First-principles data

Pt2NiZn [I4/mmm], no spin
functional: r²SCAN
energy with respect to the ferromagnetically initialized state: 201.9 meV per Ni atom

Cd1 Cs1 F6 Ni1 Rb1 [F-43m, #216], collinear AFM, moments changing sign from one (111) plane to the next
functional: HSE06
remark: doubtful: it includes the strain energy of another functional's geometry
energy with respect to the ferromagnetically initialized state: -1.40 meV per Ni atom

Cu3Au-type Ni3In, nonmagnetic calculation
functional: LDA
remark: doubtful: it includes the strain energy of another functional's geometry
energy with respect to the ferromagnetically initialized state: -0.40 meV per Ni atom

Ni4 Pd3 [Imm2, #44], nonmagnetic calculation
functional: r2SCAN-L
remark: doubtful: it includes the strain energy of another functional's geometry
energy with respect to the ferromagnetically initialized state: 102.7 meV per Ni atom

Ni4 Pd2 Pt1 [R3m, #160], nonmagnetic calculation
functional: r²SCAN
remark: doubtful: it includes the strain energy of another functional's geometry
energy with respect to the ferromagnetically initialized state: 192.9 meV per Ni atom

Mg1 Ni2 O5 [Cmcm, #63], nonmagnetic calculation
functional: vdW-DF
remark: doubtful: it includes the strain energy of another functional's geometry
energy with respect to the ferromagnetically initialized state: 113.2 meV per Ni atom

Ni3 Pt5 [P4/mmm, #123], collinear AFM, moments changing sign from one (110) plane to the next
functional: r²SCAN
remark: doubtful: it includes the strain energy of another functional's geometry
energy with respect to the ferromagnetically initialized state: 75.59 meV per Ni atom

Ni1 Pt2 [Immm, #71], nonmagnetic calculation
functional: RPA@PBEsol
remark: doubtful: it includes the strain energy of another functional's geometry
energy with respect to the ferromagnetically initialized state: 141.3 meV per Ni atom

Ga1 La2 Ni1 O6 [C2/m, #12], collinear AFM, moments changing sign from one (010) plane to the next
functional: HSE06
remark: doubtful: it includes the strain energy of another functional's geometry
energy with respect to the ferromagnetically initialized state: -10.66 meV per Ni atom

Br2 Ni1 O2 Sr2 [I4/mmm, #139], nonmagnetic calculation
functional: r2SCAN+D3(BJ)
remark: doubtful: it includes the strain energy of another functional's geometry
energy with respect to the ferromagnetically initialized state: 99.99 meV per Ni atom

Ni3 Pt1 [I4/mmm, #139], collinear AFM, moments changing sign from one (100) plane to the next
functional: PBEsol+SOC
remark: doubtful: it includes the strain energy of another functional's geometry
energy with respect to the ferromagnetically initialized state: 26.03 meV per Ni atom

Al3 Ni5 [P3m1, #156], nonmagnetic calculation
functional: HSE06
remark: doubtful: it includes the strain energy of another functional's geometry
energy with respect to the ferromagnetically initialized state: 213.1 meV per Ni atom

Ag2NiGeSe4 [I-4], spins alternating (110) planes
functional: HISS
remark: doubtful
energy with respect to the ferromagnetically initialized state: -1.53 meV per Ni atom

La1 Ni2 S4 [I4_1/a, #88], collinear AFM, moments changing sign from one (110) plane to the next
functional: r²SCAN
remark: doubtful: the cells may differ in a second way, such as a distortion that only some of them made, so their differences needn't come from the stated change
energy with respect to the ferromagnetically initialized state: -7.82 meV per Ni atom

Ni5 Pt4 [C2/m, #12], nonmagnetic calculation
functional: r²SCAN
remark: doubtful: it includes the strain energy of another functional's geometry
energy with respect to the ferromagnetically initialized state: 124.1 meV per Ni atom

Ni5 Pd1 [C2/m, #12], collinear AFM, moments changing sign from one (010) plane to the next
functional: SOGGA
remark: doubtful: it includes the strain energy of another functional's geometry
energy with respect to the ferromagnetically initialized state: 53.69 meV per Ni atom